formula; case; theory; remark; NQCC C_Q for ¹⁷O [MHz]
a-InGaZnO4 (low density, 5.53 g/cc); "O atom (bonded to 2 Ga and 1 Zn; 3.45 Å from the defect) at an O vacancy (charge +2; the missing O was bonded to 2 In and 1 Ga; nearest metals In at 2.4 Å, In at 2.5 Å, Ga at 2.9 Å, Ga at 3.0 Å and Zn at 3.1 Å)"; HSE06 on r2SCAN geometries; "such values missed their lab check; a learned potential made the glass"; -5.35